- a-InGaZnO4 at a low density of 5.53 g/cm³, O atom (bonded to 1 In, 1 Ga and 2 Zn; 3.45 Å from the defect) at interstitial H (charge -1; as H on metal; nearest metals Zn at 1.6 Å, Zn at 2.0 Å, Zn at 2.6 Å, Ga at 3.1 Å and Ga at 3.2 Å): DFT (r2SCAN) (remark: such values missed their lab check; a learned potential made the glass; usually not the lowest form at this charge) quadrupole coupling C_Q of ¹⁷O 3.79 MHz, field-gradient asymmetry η 0.71